Simulation summary

Sn4S3Se4Te (space group R3m), neutral Te-on-Sn antisite (next to 3 S and 3 Se), 24-atom cell, from the pure elements
functional: r2SCAN meta-GGA
E_form: 1.6 eV

ZnLaSbO (space group R-3m, No. 166), neutral missing Zn atom (VZn), 32-atom cell, from the pure elements
functional: HSE06 hybrid DFT
remark: doubtful: it includes the strain energy of another functional's geometry
E_form: 1.3 eV